First-principles data

## ClF₃Os in P-1, triclinic
HSE06 results
calculated least direct gap: 2.33 eV